Simulation summary

At the DFT (LDA) level, the V2Sn (1 1 0) surface [I4/mmm] (6.9 Å slab) (remark: doubtful: it includes the strain energy of another functional's geometry) shows a surface energy of 1.82 J m-2.
According to DFT (r2SCAN), a neutral Rh vacancy (site 3 of 3) in WIrRh2 [Amm2] (32-atom cell) has an average outward displacement of the defect's nearest neighbors of -0.040 Å and a maximum host-atom displacement of 0.080 Å.